DFT results

PtSi (Pnma, No. 62), suspended 0.46 nm diameter [010]-oriented nanowire, Pt₂Si₂ per period, 4 atoms in total by RPBE on rescaled r²SCAN geometries (remark: the relaxation wasn't fully converged; functionals differ widely on its moments; its moments gain little, and may vanish with more k-points) → largest atomic magnetic moment 0.18 μB, lowest atomic magnetic moment (negative if opposed to the largest) 0.12 μB, net sum of the atomic magnetic moments (per 4-atom cell) 0.60 μB